Simulation summary

Compound & Symmetry & Case & Functional & Remark & Vacuum work function [eV] \\
\hline
Ra2PdO3 & Immm & (001) surface, 13.5 Å film & DFT-PBEsol & - & 2.04 \\
Hf6Sb2As & - & (10-10) film, about 13 Å thick (on the ordered crystal's own axes), with Nb for the outermost Hf & DFT (LDA) & - & 4.00 \\
TaVMoC2 & R3m & (11-20) facet, 7.6 Å thick film & DFT-PBEsol & - & 4.01 \\
Ti3Ru & Fm-3m & (110) facet, 6.6 Å thick film & DFT-PBEsol & - & 4.31 \\
ScGeO & - & slab model of the (100) surface, thickness t ≈ 7 Å (ordered-cell indices), Bi substitution at the outermost Sc sites & DFT-PBEsol & - & 4.26 \\
MoRu6 & C2/m & (001) facet, 11.9 Å thick film & hybrid DFT (HSE06) & - & 4.19 \\
Hf2ZrC3 & I4/mmm & (110) surface, 6.9 Å film & DFT (LDA) & - & 3.92 \\
Sr2Pt2GaAl & Ibam & (110) facet, 11.4 Å thick film & BEEF-vdW & - & 3.28 \\
Zr2CoGa & P2_1/m & (010) facet, 5.6 Å thick film & hybrid DFT (HSE06) & - & 3.93 \\
AuBiAs & P2_13 & (001) facet, 9.8 Å thick film & PBEsol+D3(BJ) & - & 4.20 \\
V5Se2S2 & C2/m & (001) surface, 12.9 Å film & DFT (r2SCAN) & - & 3.73 \\
HfTiPdCu & P4mm & (110) facet, 6.8 Å thick film & DFT-PBEsol & - & 4.34 \\
ZrGa2Al3 & C2/c & (001) facet, 15.6 Å thick film & hybrid DFT (HSE06) & - & 4.04 \\
BaSr2Cu & R-3m & (11-20) facet, 10.9 Å thick film & hybrid DFT (HSE06) & - & 2.45 \\
HfTiNi2Si2 & Pmn2_1 & (100) facet, 5.5 Å thick film & DFT-PBEsol & - & 4.50 \\
Zr3MnAl3Si2 & P-62m & (10-10) facet, 11.4 Å thick film & DFT-PBEsol & - & 3.72 \\
TiCu2 & Cmcm & (010) facet, 4.5 Å thick film & SCAN+rVV10 & - & 4.70 \\
IrNiCu2 & P4mm & (110) facet, 3.7 Å thick film & HSE12s & doubtful & 4.82 \\
CaNbBi2O8 & Cmmm & (010) surface, 7.1 Å film & HSE12 & - & 6.29 \\
CaYZn4 & Immm & (100) surface, 6.6 Å film & DFT (r2SCAN) & - & 3.33 \\
Y3MnAl3Si2 & P-62m & (10-10) facet, 17.7 Å thick film & DFT-PBEsol & not the ground state & 3.13 \\
MgZn2O3 & - & (10-10) film, about 10 Å thick ({211} on the underlying cubic axes), with Cd for the outermost Zn & HSE06+D3(BJ) & - & 5.38 \\
Ta3Cr & - & slab model of the (110) surface, approximately 9 Å thick & vdW-DF-cx & - & 4.30 \\
Hf2ZrCoCu2Al3 & Amm2 & (010) facet, 5.6 Å thick film & HSE12s & - & 3.36 \\